DFT results

* HfSn2SiO8 (Cmmm), +3% biaxial strain in the (001) plane: revPBE conduction-band effective mass 0.29 m_0
* layered perovskite TiLaLiO4, -0.75% equibiaxial strain in (001): HSE06 calculated smallest direct gap 4.047 eV
* ordered Sn0.25Ge0.5Si0.25O2 (C2/m), +0.5% equibiaxial strain in (001): r2SCAN lattice constant a 8.826 Å, b-axis length 5.881 Å, c-axis length 4.448 Å, crystal density 6.044 g/cm3, mean nearest-neighbour (NN) spacing 1.845 Å, shortest O–X distance (X in the first shell) 1.777 Å
* Cu2AuAsSe3S (Cm), uniaxial strain ε = +3% along [001]: PBE atomic volume 22.9 Å³/atom
* SnMg3O4 (Cmmm): r2SCAN calculated smallest direct gap 1.218 eV
* Si2GeO6 (C222), -1% biaxial strain in the (010) plane: r2SCAN lattice constant a 5.068 Å, b-axis length 9.137 Å, c-axis length 5.601 Å, crystal density 2.878 g/cm3, mean nearest-neighbour (NN) spacing 1.619 Å, shortest Si–X distance (X in the first shell) 1.601 Å
* wurtzite zinc oxide, +5.4% shear, axes [0001] and [11-20]: SevenNet-l3i5+D3(BJ) (machine-learned potential) strain-induced change in total energy 3.811 meV atom⁻¹, shear stress 1.864 GPa
* CuK2As (Cmcm), -1.5% equibiaxial strain in (001): PET-OMAD-S (machine-learned potential) lowest q = 0 optical phonon frequency ν_opt (minus sign if imaginary) 50.99 cm⁻¹
* ZnMg6O7 (C2/m): PBE conduction-band effective mass 0.33 m_0
* TaSbO5 (P2/m): PBEsol conduction-band effective mass 0.29 m_0
* ScAlO3 (Pm-3m): PBEsol C44 129.8 GPa, Poisson's ratio (Voigt–Reuss–Hill average) 0.234, longitudinal wave speed c_L in a polycrystal 9.695 km/s, v_t (polycrystal) 5.711 km/s, Debye temperature (elastic) 892.9 K [experiment: ScAlO3 (Pnma): transverse speed of sound = 4.86 km/s (polycrystal, bulk density 4.15 g/cm3); ScAlO3 (perovskite, Pnma): longitudinal speed of sound = 10.08 km/s (isotropic aggregate)]
* ordered Sb2Se0.5S0.5 (P-3m1): MACE-MPA-0 (machine-learned potential) (remark: doubtful: it includes the strain energy of another functional's geometry) formation energy per atom -0.10 eV atom⁻¹
* Ba2FeNbO6 (barium iron niobate) (P4/mmm): vdW-DF-C09 DOS within ~0.2 eV of E_F 0.256 states/eV per atom, electron spin polarization in an energy window around E_F -44.47 %, maximum site-projected spin moment 3.288 μB
* WGeSiO6 (P2), +2% equibiaxial strain in (001): LDA calculated VBM–CBM gap 0.32 eV
* RuSnPb2O6 (P4/mmm): WC (remark: doubtful) total magnetic moment per atom 0.12 μB per atom
* RePbS2Se2 (P3m1): LDA (remark: doubtful: it includes the strain energy of another functional's geometry) formation energy per atom -0.01 eV atom⁻¹